Simulation summary

At the DFT-HSE06 level, a neutral Ta vacancy defect (site 1 of 3) in Ta7Cr [R-3m] (32-atom cell) shows a density of states within about 0.4 eV of the Fermi level of 0.920 states/eV per atom. At the DFT-r2SCAN level, In substituting for Al (site 1 of 3) in Y2IrPt3Al4 [P-4m2] (1 in 16) shows a density of states within about 0.4 eV of the Fermi level of 0.500 states/eV per atom.